We ran r²SCAN on Y2FeAl3 (P63/mmc) and found that its mean Bader effective charge Q_B of Y is 1.43 e, its mean Bader effective charge Q_B of Fe is -1.21 e and its mean Bader effective charge Q_B of Al is -0.55 e.

We ran r²SCAN on YScRuIn (P4mm) and found that its mean Bader effective charge Q_B of Y is 1.49 e, its mean Bader effective charge Q_B of Sc is 1.47 e, its mean Bader effective charge Q_B of Ru is -1.93 e and its mean Bader effective charge Q_B of In is -1.03 e.

We ran r²SCAN on NbCo (Pnma, orthorhombic) and found that its mean Bader effective charge Q_B of Nb is 0.94 e and its mean Bader effective charge Q_B of Co is -0.94 e.

When Y2RuF2 (I4/mmm, tetragonal) is calculated with r²SCAN, the mean Bader effective charge Q_B of Y is 1.86 e, the mean Bader effective charge Q_B of Ru is -2.00 e and the mean Bader effective charge Q_B of F is -0.86 e.